DFT results

1. Cu3Fe4(PO4)6 (P-1): r2SCAN+U electron effective mass for density of states calculations 10 m_e, CB effective density of states at 300 K 8.4e+20 cm⁻³, splitting between the lowest CB and the next like-spin CB 0.41 eV, valence-band hole effective mass 32 m_e, valence-band density-of-states effective mass 9.7 m_e, NV (300 K) 7.6e+20 cm⁻³
2. thallium barium tin telluride Tl2BaSnTe4 (I-42m): r2SCAN+rVV10 electron effective mass for density of states calculations 1.9 m_e, CB effective density of states at 300 K 6.8e+19 cm⁻³, E_CB2 − E_CB1 0.75 eV, valence-band hole effective mass 0.43 m_e, valence-band density-of-states effective mass 0.53 m_e, NV (300 K) 9.8e+18 cm⁻³
3. sodium lanthanum uranium telluride Na3La2UTe6 (C2/m): r2SCAN+rVV10 electron effective mass for density of states calculations 1.2 m_e, CB effective density of states at 300 K 3.4e+19 cm⁻³, splitting between the lowest CB and the next like-spin CB 0.26 eV, valence-band hole effective mass 9.7 m_e, valence-band density-of-states effective mass 9.3 m_e, NV (300 K) 7.1e+20 cm⁻³
4. C11H10CrO3 (P21/m): r2SCAN+rVV10 electron effective mass for density of states calculations 3.5 m_e, CB effective density of states at 300 K 1.6e+20 cm⁻³, E_CB2 − E_CB1 0.00 eV, valence-band hole effective mass 11 m_e, valence-band density-of-states effective mass 10 m_e, NV (300 K) 8.1e+20 cm⁻³
5. O6SbYZr (P-31c): r2SCAN electron effective mass for density of states calculations 1.3 m_e, CB effective density of states at 300 K 3.8e+19 cm⁻³, E_CB2 − E_CB1 0.05 eV, valence-band hole effective mass 5.2 m_e, valence-band density-of-states effective mass 15 m_e, NV (300 K) 1.4e+21 cm⁻³
6. C16H39NaO6Si3 (R3): r2SCAN+rVV10 electron effective mass for density of states calculations 1.3 m_e, CB effective density of states at 300 K 3.6e+19 cm⁻³, E_CB2 − E_CB1 0.69 eV, valence-band density-of-states effective mass 20 m_e, NV (300 K) 2.3e+21 cm⁻³, energy separation between the two highest valence bands 1.59 eV
7. potassium silver zirconium fluoride KAg2ZrF8 (P-1): r2SCAN electron effective mass for density of states calculations 17 m_e, CB effective density of states at 300 K 1.8e+21 cm⁻³, splitting between the lowest CB and the next like-spin CB 3.18 eV, valence-band hole effective mass 28 m_e, valence-band density-of-states effective mass 12 m_e, NV (300 K) 1e+21 cm⁻³
8. SbF3 (antimony(III) fluoride) (C2/m): r2SCAN+rVV10 electron effective mass for density of states calculations 1.2 m_e, CB effective density of states at 300 K 3.2e+19 cm⁻³, E_CB2 − E_CB1 1.22 eV, valence-band hole effective mass 3.6 m_e, valence-band density-of-states effective mass 5.4 m_e, NV (300 K) 3.1e+20 cm⁻³